First-principles data

amorphous InGaZnO4, O atom (bonded to 3 Ga; 3.66 Å from the defect) at an O vacancy holding two H (charge +2; as one H on metal and a hydroxyl; the missing O was bonded to 2 In and 1 Ga; nearest metals Ga at 1.8 Å, In at 2.1 Å, In at 3.0 Å, Ga at 3.7 Å and Ga at 3.7 Å)
functional: r2SCAN
remark: such values missed their lab check; a learned potential made the glass
quadrupole coupling C_Q of ¹⁷O: 4.87 MHz
field-gradient asymmetry η: 0.40

gaseous PCl4⁻, singlet, anion of: phosphorus tetrachloride
functional: ωB97X-D3(BJ)
shortest P-Cl distance (center to ligand): 2.071 Å
longest P-Cl distance (center to ligand): 2.356 Å
smallest Cl-P-Cl angle: 91 degrees
largest Cl-P-Cl angle: 178 degrees

reactant complex of the gas-phase ligand exchange Mo(CH2CHCH2)Cp(CO)2 + AlH3 → MoH(CH2CHCH2)(CO)2 + AlH2Cp, spin singlet
functional: PBE0-D3(BJ)//ωB97X-D3(BJ)
remark: not checked against measurements
enthalpy at 298 K relative to the separated reactants: -61.5 kJ/mol

an O vacancy near the interface of monoclinic HfO2(001) on amorphous SiO2, 2.6 Å into the monoclinic HfO2 from interface 2, at a site bonded to 4 Hf, Fermi level at the VBM of monoclinic HfO2, against O2 molecules
functional: r2SCAN
remark: one site in one model; not checked against measurements
formation energy (charge +2): 0.30 eV
formation energy (charge +1): 3.37 eV
formation energy (charge 0): 6.68 eV

all-amorphous Y2O3-on-SiO2 stack, model's 4 O atoms bonded to one Si and one Y in the amorphous SiO2 in a stack
functional: PBEsol on HSE06 geometries
remark: atoms' shifts narrowly missed their lab check; one small model of the interface; includes this model's interface dipole
mean initial-state O 1s binding-energy shift (relative to the mean line inside the amorphous Y2O3): -0.14 eV
lowest initial-state O 1s binding-energy shift (relative to the mean line inside the amorphous Y2O3): -0.28 eV
highest initial-state O 1s binding-energy shift (relative to the mean line inside the amorphous Y2O3): 0.06 eV

wurtzite AlN, chlorine diffusing interstitially, path: the lowest for long-range travel, charge +1
functional: r2SCAN
remark: a rival form or path lies close; not checked against measurements
migration barrier at a hydrostatic volume change of -1.5%: 1.543 eV
migration barrier at a hydrostatic volume change of +1.5%: 1.477 eV
migration barrier at -2% biaxial strain in the (001) plane: 2.037 eV
migration barrier at -1% strain under uniaxial stress along [100] in the most favourable orientation: 1.579 eV
migration barrier at +1% strain under uniaxial stress along [100] in the most favourable orientation: 1.410 eV

wurtzite GaN with Lu on 16.7% of the cation sites, (0001) film at -1% biaxial strain, one quasi-random Ga40Lu8N48 cell
functional: r2SCAN+rVV10
remark: not checked against measurements
lattice constant a: 3.233 Å
lattice constant c: 5.270 Å

B4 ZnO, gallium on the zinc site (Ga_Zn), +1 charge state, excluding phonon scattering by free carriers, isotropic average
functional: HSE06 (partly with r2SCAN force constants) + T-matrix and Boltzmann transport
remark: the same calculation in r2SCAN missed its lab check on dopants that give free carriers; the defect's scattering is probably a little low
threshold defect concentration (lowering the lattice thermal conductivity at 300 K by 10%): 1.4e+20 cm⁻³